compound; system; method; remark; reaction threshold energy from thermochemistry at 0 K [eV]
gas-phase dissociative electron attachment e⁻ + GaMe2(SiMe3) → GaMe(SiMe3) + CH3⁻; -; B2GP-PLYP-D3(BJ)//ωB97X-D3(BJ); not checked against measurements; 3.10
dissociative ionization of gaseous MoO2(NH2) by electron impact to give MoO2 + NH2⁺ + 2 e⁻; -; B2GP-PLYP-D3(BJ)//ωB97X-D3(BJ); not checked against measurements; 15.31
gas-phase ion-pair formation e⁻ + GeCl2(OEt) → GeCl(OEt)⁺ + Cl⁻ + e⁻; -; PBE0-D3(BJ)//ωB97X-D3(BJ); not checked against measurements; 7.82
gas-phase dissociative electron attachment e⁻ + SiH2(SMe) → SiH(SMe) + H⁻; -; r2SCAN-D4//ωB97X-D3(BJ); not checked against measurements; 1.73
the gas-phase dissociative electron attachment e⁻ + tBuNH2 → NHtBu⁻ + H; parent molecule: tert-butylamine; CCSD(T)//ωB97X-D3(BJ); not checked against measurements; 3.45
gas-phase ion-pair formation e⁻ + GeMe3(SMe) → GeMe2(SMe)⁺ + CH3⁻ + e⁻; -; r2SCAN-D4//ωB97X-D3(BJ); not checked against measurements; 9.38
formation of a rearranged WH2⁺ ion via e⁻ + WH2Cl → WH2⁺ + Cl + 2e⁻ in the gas phase; -; ωB97M-V//ωB97X-D3(BJ); not checked against measurements; 12.82
gas-phase ion-pair formation e⁻ + Ta(NMe2)4 → Ta(NMe2)3⁺ + NMe2⁻ + e⁻; -; r2SCAN-D4//ωB97X-D3(BJ); not checked against measurements; 7.80